r2SCAN+rVV10 predicts that one He atom in amorphous organosilicate dielectric (SiCOH) containing one -CH3 group per silicon atom (simulated as Si22C22O33H66) (TS geometry at one supercell's bottleneck, centred 1.49 Å from the nearest atom of the empty host, with a closest He–H contact of 2.26 Å) (remark: the glass is a bond-switching model) has a highest harmonic frequency of the guest (host atoms fixed) of 280 cm⁻¹ and a 2nd highest harmonic frequency of the guest (host atoms fixed) of 260 cm⁻¹. LAK on r2SCAN geometries gives an O atom (bonded to 2 Ga and 1 Zn; 3.46 Å from the defect) at interstitial H (charge -1; as a hydroxyl; nearest metals Ga at 2.4 Å, Ga at 2.5 Å, Zn at 2.5 Å, Ga at 2.7 Å and Ga at 2.9 Å) in a-GaZnO (Ga:Zn = 1:1) (remark: such values missed their lab check; a learned potential made the glass; metals trap two of the electrons, and in HSE06 such forms are almost never as stable as charge +1; includes a lasting rearrangement of the glass) a C_Q(¹⁷O) of 3.83 MHz. r2SCAN+rVV10 predicts that a Ru adatom on bare GaN(10-10) (unreacted on the surface) (remark: this method missed its lab check) has an E_bind vs. free atom (> 0 if bound) of 2.98 eV. rev-vdW-DF2 gives 1/2 Ta2Br10(s) → TaBr5(g) (molecular solid, space group: C2/m, formula units per primitive cell: 3) (remark: this method missed its lab check on differences between like compounds; probably too high, as the crystal has no thermal expansion or disorder) an entropy of sublimation at 298 K and 1 bar of 194 J/(mol K). ωB97X-D3(BJ) gives gaseous Nb(SiH3)F4 (name: tetrafluoro(silyl)niobium) a net atomic charge of niobium in the Hirshfeld scheme of 0.95 e, a silyl group charge (Hirshfeld) of -0.01 e, a minimum Hirshfeld charge on a single F atom of -0.24 e and a most positive fluorine Hirshfeld atomic charge of -0.23 e. r2SCAN+rVV10 predicts that P42/nmc tetragonal ZrO2, La on 6.25% of cation sites, compensating O vacancies on 1.56% of O sites (epitaxially strained to the (111) plane of the polar phase at 0% biaxial strain, in its own lowest-energy orientation, single Zr30La2O63 SQS) has an average effective coordination number of La of 7.2, a mean bond length around La of 2.420 Å, an average effective coordination number of Zr of 6.5, a mean bond length around Zr of 2.151 Å, an average effective coordination number of O of 3.3 and a mean bond length around O of 2.159 Å. DFT (r2SCAN) gives the intrinsic SF on (111) in gallium(III) antimonide [F-43m, cubic] (ε_⊥ = −3% (tension positive), energies as enthalpies at the resulting constant normal stress) (remark: not checked against measurements) a fault energy per unit area of 64.8 mJ/m². DFT (r2SCAN) gives a vacant Ta site in amorphous Ni50Ta50 (site-averaged) (remark: not checked against measurements; a learned potential made the glass; only 2 sites gave a value; sites were chosen for an easy hop of the host's atom) an activation barrier for an adjacent Ta atom to fill the vacancy of 0.20 eV. DFT (r2SCAN) gives a Si dangling bond (backed by two Ge and one O) near the interface of HfO2/SiO2 on Si0.75Ge0.25(001) strained to Si (0.4 Å into the Si0.75Ge0.25 from interface 4, the lower (001) face of Si0.75Ge0.25 against SiO2, total charge 0, reaction: among the atoms of Si• + H2S, a step that breaks Hf-S and forms Si-S and Hf-H) (remark: one path at one site in one model; a more direct path may be much lower; not checked against measurements) a ΔE_TS vs. DB⁰ + H2S(g) of 0.01 eV. DFT (r2SCAN) predicts that Mg-Si co-doped wurtzite GaN with 16.7% Mg and 16.7% Si on the cation sites (zero stress, one Ga32Mg8Si8N48 special quasirandom structure (SQS)) (remark: not checked against measurements) has an ε_⊥^S (static, E ⊥ c) of 9.54 and an ε_∥(0) for E ∥ c at fixed strain of 10.56. LAK on r2SCAN geometries gives a Ga atom (bonded to 4 O; 3.90 Å from the defect) at an O vacancy (charge 0; the missing O was bonded to 2 In and 1 Ga; nearest metals In at 1.7 Å, In at 1.8 Å, Ga at 2.4 Å, Ga at 3.5 Å and In at 3.7 Å) in amorphous InGaZnO4 quenched at 270 K/ps (remark: such values missed their lab check; a learned potential made the glass; includes a lasting rearrangement of the glass) a ⁷¹Ga quadrupole coupling constant (C_Q) of -13.9 MHz. PBEsol on r2SCAN+rVV10 geometries predicts that a free-standing (100) film of 8 cation layers cut from tetragonal (P42/nmc) HfO2 (indexed on a 3.6 × 3.6 × 5.2 Å cell, at +3% biaxial strain, bare) (remark: not checked against measurements; the film left that phase as it relaxed, and what it became depends on the search) has a slab excess energy over the equally strained bulk, divided by the combined area of both faces of 1.228 J/m², an energy with respect to strain-free monoclinic bulk (P21/c) of 559.7 meV per cation and an unsigned vacuum potential jump ΔV_vac between opposite faces of 0.00 eV. PBE0-D3(BJ)/SMD//B3LYP-D4 gives the combined attack of HF and H3O⁺ on an In(OH)2(H2O)-OIn(OH)2(H2O) cluster representing In2O3 with In–O bond rupture in aqueous medium (explicit solvation by 3 further H2O, 1 mol/L etchant with its constituents already together, a pathway other than the lowest identified, initiated by coordination of the new group to the metal) (remark: this method missed its lab check; the metal has fewer neighbors than in many solids, so may react far more easily than its film; the metal may hold too few waters; ωB97M-V's barriers on metals are below measured ones; forms with a further bridge, which can be much lower, were left out) a ΔG‡ at 25 °C (maximum rise in G from the reactants or any prior minimum) of 53.5 kJ/mol. r2SCAN ΔSCF on HSE06 geometries gives the mean line of the regular Ga atoms inside the GaN in a stack of SiO2/GaN (polar faces) (remark: one small model of the interface) a Ga 2p binding energy measured from the GaN valence-band maximum minus that of gaseous GaCl3 measured from the vacuum level of -10.52 eV. r2SCAN+rVV10 gives the etch step (*C)SiH3 + H(g) → *CH + SiH3(g) (H• breaking the last Si-C back bond, from the C side; once the site has reacted with 2 H2) on 4H-SiC(0001), with one H on each top Si atom (0.98 nm² cell) (remark: not checked against measurements; may include the relief of strain in an etched pit; on the hexagonally stacked one of this polytype's two terraces) a ΔE_rxn with reactants and products at infinite separation of -2.05 eV. rev-vdW-DF2 gives the reaction AlH(CH2CHCH2)* → AlH* + CH2CHCH2* on Al/Ni-terminated NiAl(110) (remark: this method missed its lab check) an activation barrier relative to the adsorbed reactant of 0.66 eV. DD-PBE0 on HSE06 geometries predicts that a Ga vacancy defect (v_Ga) in zincblende gallium monoarsenide (charge 0, spin 3/2, about C3v symmetry, nucleus: As with 4 Ga at 2.45 to 2.47 Å, 7.96 Å from the atom with the most spin, mean of 3 alike) has a quadrupole coupling constant e²qQ/h of ⁷⁵As of 9.69 MHz and a N↑ − N↓ in the atom's Voronoi cell of 0.038 electrons. r2SCAN+rVV10 with HSE06 band edges gives the O interstitial (O_i) in gamma-indium(II) selenide (each chemical potential set to the energy per atom of the pure element) (remark: a lower state may be missing; not checked against measurements) a formation energy ΔE_f with the Fermi level at the center of the bandgap of -1.83 eV and a ground-state defect charge for E_F − E_V = E_g/2 of 0.00 e. ωB97M-V//ωB97X-D3(BJ) gives the gas-phase dissociative ionization e⁻ + SiHMe → SiH + CH3⁺ + 2 e⁻ (remark: not checked against measurements) a minimum energy thermochemically required for the reaction at 0 K of 12.93 eV. DFT-LDA gives Ti-doped polar orthorhombic ZrO2 (Pca2₁) with Ti on 6.25% of cation sites (fully relaxed, one Zr30Ti2O64 SQS, uniform switching through the tetragonal P4_2/nmc structure) (remark: the same calculation in r2SCAN+rVV10 missed its lab check; real films switch at far lower fields) an ideal coercive field from the steepest point of the switching energy profile, forward of 9.8 MV/cm and a backward intrinsic coercive field (maximum-slope estimate from the switching path) of 10.6 MV/cm. r2SCAN+rVV10 predicts that tricarbonyl(trimethylenemethane)ruthenium adsorbed on a full inhibitor layer of 3-hexyne (bound by hexyne → C6H9* + ½ H2; 3.2 per nm²) on clean (0001) facet of Ru (1.57 nm² surface unit cell) (remark: not checked against measurements) has a molecular adsorption energy (negative if bound) of -0.45 eV. HSE06 on r2SCAN geometries predicts that an O atom (bonded to 1 Ga and 3 Zn; 3.18 Å from the defect) at an O vacancy (charge 0; the missing O was bonded to 1 Ga and 2 Zn; nearest metals Zn at 1.6 Å, Ga at 1.6 Å, Zn at 2.2 Å, Zn at 2.6 Å and Ga at 3.3 Å) in In-Ga-Zn oxide (amorphous, 1:3:6 metal atomic ratio) (remark: such values missed their lab check; a learned potential made the glass) has a C_Q(¹⁷O) of -2.05 MHz. r2SCAN ΔSCF on r2SCAN+rVV10 geometries predicts that a surface O atom (bonded to H and Si, and to Sn of the adsorbate; donating an H bond to O; level with the adsorbate-free surface's top heavy atom) beside the adsorbed product of the step Sn-O-H* + HfCl4 → Sn-O-HfCl3* + HCl (earlier: SnCl4 binds at O-H and loses Cl as HCl, then H2O replaces the grafted group's Cl with OH, releasing HCl (three times)) on α-cristobalite SiO2(101) slab with single (Q3) silanols at a coverage of 4.9 nm⁻² (surface coverage 0.61 nm⁻²) (remark: its lab check passed, but had no case like this; the product may have lower forms) has an E_B(O 1s) (adsorbate-free surface E_vac = 0, calibrated to one experimental line) of 539.84 eV, an O 1s binding energy shift relative to the substrate peak of 1.87 eV, a ΔBE_initial(O 1s) vs. substrate peak of 1.91 eV and a final-state relaxation term in BE(O 1s) − BE(substrate O 1s) of -0.04 eV. DFT (r2SCAN) predicts that an As-on-Ga antisite (As_Ga) in CuAu-I ordered In0.5Ga0.5As (In and Ga in alternate (001) planes (the real alloy is mostly random), charge +2, atom: As with 4 As at 2.49 Å, part of the defect) has a ground-state partial charge on arsenic from Bader analysis of 0.10 e.